Simulation summary

Task: estimate the r2SCAN result for Th7Ir3 [P63mc, no. 186].
Answer: C_abs/V of a small sphere in water (400–700 nm) 17 μm²/μm³ and C_abs/V of a small sphere in water (700–1350 nm) 3.0 μm²/μm³

Q: What does r2SCAN give for La4CoBi [C2/m, no. 12]?
A: The C_abs/V of a small sphere in water (400–700 nm) is 16 μm²/μm³ and the C_abs/V of a small sphere in water (700–1350 nm) is 5.5 μm²/μm³.

Task: estimate the r2SCAN result for TiTa3Mo4 [P4/mmm, no. 123].
Answer: C_abs/V of a small sphere in water (400–700 nm) 14 μm²/μm³ and C_abs/V of a small sphere in water (700–1350 nm) 4.1 μm²/μm³

Q: What does r2SCAN give for Zr3Al4C6 [R-3m]?
A: The C_abs/V of a small sphere in water (400–700 nm) is 13 μm²/μm³ and the C_abs/V of a small sphere in water (700–1350 nm) is 7.7 μm²/μm³.

Q: What does r2SCAN give for Mg6Pd5Sn [Immm, no. 71]?
A: The C_abs/V of a small sphere in water (400–700 nm) is 25 μm²/μm³ and the C_abs/V of a small sphere in water (700–1350 nm) is 3.2 μm²/μm³.

Task: estimate the r2SCAN result for Ti3VN4 [Pm-3m, no. 221].
Answer: C_abs/V of a small sphere in water (400–700 nm) 35 μm²/μm³ and C_abs/V of a small sphere in water (700–1350 nm) 4.4 μm²/μm³

Q: What does r2SCAN+rVV10 give for BaPt2Bi2 [I4/mmm, no. 139]?
A: The C_abs/V of a small sphere in water (400–700 nm) is 26 μm²/μm³ and the C_abs/V of a small sphere in water (700–1350 nm) is 5.7 μm²/μm³.

Task: estimate the r2SCAN result for Ti3PdO [Cmcm].
Answer: C_abs/V of a small sphere in water (400–700 nm) 16 μm²/μm³ and C_abs/V of a small sphere in water (700–1350 nm) 4.0 μm²/μm³

Task: estimate the r2SCAN result for Y2NiPt [Amm2, no. 38].
Answer: C_abs/V of a small sphere in water (400–700 nm) 19 μm²/μm³ and C_abs/V of a small sphere in water (700–1350 nm) 5.5 μm²/μm³

Task: estimate the r2SCAN result for ZrPdPtAl [F-43m, no. 216].
Answer: C_abs/V of a small sphere in water (400–700 nm) 18 μm²/μm³ and C_abs/V of a small sphere in water (700–1350 nm) 8.1 μm²/μm³

Task: estimate the r2SCAN result for Nb2VMo8 [P1, no. 1].
Answer: C_abs/V of a small sphere in water (400–700 nm) 10 μm²/μm³ and C_abs/V of a small sphere in water (700–1350 nm) 3.6 μm²/μm³

Task: estimate the r2SCAN result for HfPtAu [P4/mmm, no. 123].
Answer: C_abs/V of a small sphere in water (400–700 nm) 7.7 μm²/μm³ and C_abs/V of a small sphere in water (700–1350 nm) 7.2 μm²/μm³

Task: estimate the r2SCAN result for Ca5Au4 [P21/c, no. 14].
Answer: C_abs/V of a small sphere in water (400–700 nm) 49 μm²/μm³ and C_abs/V of a small sphere in water (700–1350 nm) 5.3 μm²/μm³

Q: What does r2SCAN give for Nb8Pd [I4/mmm, no. 139]?
A: The C_abs/V of a small sphere in water (400–700 nm) is 13 μm²/μm³ and the C_abs/V of a small sphere in water (700–1350 nm) is 2.8 μm²/μm³.

Q: What does r2SCAN give for Ir3Pt [P4/mmm, no. 123]?
A: The C_abs/V of a small sphere in water (400–700 nm) is 7.4 μm²/μm³ and the C_abs/V of a small sphere in water (700–1350 nm) is 1.6 μm²/μm³.

Task: estimate the r2SCAN+rVV10 result for La2AsTe [P4/mmm, no. 123].
Answer: C_abs/V of a small sphere in water (400–700 nm) 11 μm²/μm³ and C_abs/V of a small sphere in water (700–1350 nm) 16 μm²/μm³

Q: What does r2SCAN give for Li2RhGe2 [R-3m]?
A: The C_abs/V of a small sphere in water (400–700 nm) is 18 μm²/μm³ and the C_abs/V of a small sphere in water (700–1350 nm) is 7.6 μm²/μm³.

Task: estimate the r2SCAN result for Y4IrGa3 [Pmm2, no. 25].
Answer: C_abs/V of a small sphere in water (400–700 nm) 22 μm²/μm³ and C_abs/V of a small sphere in water (700–1350 nm) 6.6 μm²/μm³

Q: What does r2SCAN give for Rh5Al6 [Immm, no. 71]?
A: The C_abs/V of a small sphere in water (400–700 nm) is 21 μm²/μm³ and the C_abs/V of a small sphere in water (700–1350 nm) is 6.3 μm²/μm³.

Task: estimate the r2SCAN result for MgZrAu6 [C2/m].
Answer: C_abs/V of a small sphere in water (400–700 nm) 15 μm²/μm³ and C_abs/V of a small sphere in water (700–1350 nm) 3.9 μm²/μm³

Q: What does r2SCAN give for In4SnBi [Pmmn, no. 59]?
A: The C_abs/V of a small sphere in water (400–700 nm) is 5.9 μm²/μm³ and the C_abs/V of a small sphere in water (700–1350 nm) is 1.5 μm²/μm³.

Q: What does r2SCAN give for ZrNi3Si2 [P6/mmm, no. 191]?
A: The C_abs/V of a small sphere in water (400–700 nm) is 15 μm²/μm³ and the C_abs/V of a small sphere in water (700–1350 nm) is 5.8 μm²/μm³.

Task: estimate the r2SCAN result for Sc3CuAg2 [P4/mmm, no. 123].
Answer: C_abs/V of a small sphere in water (400–700 nm) 27 μm²/μm³ and C_abs/V of a small sphere in water (700–1350 nm) 9.7 μm²/μm³

Task: estimate the r2SCAN result for TiNb4B6 [Cmmm, no. 65].
Answer: C_abs/V of a small sphere in water (400–700 nm) 13 μm²/μm³ and C_abs/V of a small sphere in water (700–1350 nm) 4.9 μm²/μm³

Q: What does r2SCAN give for Pd4Au4Zn [I4/mmm, no. 139]?
A: The C_abs/V of a small sphere in water (400–700 nm) is 20 μm²/μm³ and the C_abs/V of a small sphere in water (700–1350 nm) is 5.3 μm²/μm³.

Q: What does r2SCAN give for YSc2Zn6 [P6/mmm, no. 191]?
A: The C_abs/V of a small sphere in water (400–700 nm) is 25 μm²/μm³ and the C_abs/V of a small sphere in water (700–1350 nm) is 6.4 μm²/μm³.

Q: What does r2SCAN give for La5RhAu2 [Pbam, no. 55]?
A: The C_abs/V of a small sphere in water (400–700 nm) is 24 μm²/μm³ and the C_abs/V of a small sphere in water (700–1350 nm) is 5.1 μm²/μm³.

Task: estimate the r2SCAN result for Y3AuIn2 [P4/mmm, no. 123].
Answer: C_abs/V of a small sphere in water (400–700 nm) 17 μm²/μm³ and C_abs/V of a small sphere in water (700–1350 nm) 5.2 μm²/μm³

Task: estimate the r2SCAN result for La3Cu4Ga7 [C2/m, no. 12].
Answer: C_abs/V of a small sphere in water (400–700 nm) 15 μm²/μm³ and C_abs/V of a small sphere in water (700–1350 nm) 4.1 μm²/μm³

Q: What does r2SCAN give for YMg9Ag3 [C2/m]?
A: The C_abs/V of a small sphere in water (400–700 nm) is 16 μm²/μm³ and the C_abs/V of a small sphere in water (700–1350 nm) is 4.0 μm²/μm³.

Q: What does r2SCAN give for RuGe [Pm-3m]?
A: The C_abs/V of a small sphere in water (400–700 nm) is 12 μm²/μm³ and the C_abs/V of a small sphere in water (700–1350 nm) is 8.4 μm²/μm³.

Q: What does r2SCAN give for Ni8Al [I4/mmm, no. 139]?
A: The C_abs/V of a small sphere in water (400–700 nm) is 16 μm²/μm³ and the C_abs/V of a small sphere in water (700–1350 nm) is 3.9 μm²/μm³.